{"formula": "trigonal Na4Ti5O12", "xc": "DFT-HSE06", "calculated direct gap Eg^dir [eV]": 4.25}
{"formula": "Na2AlRhO4", "sg": "C2/m, monoclinic", "xc": "the Bethe-Salpeter equation (on r²SCAN's bands)", "singlet–triplet energy gap ΔEST [meV]": 463.2, "BSE binding energy of the lowest singlet exciton [eV]": 1.785, "E(first bright exciton) − E(S1) [meV]": 1257}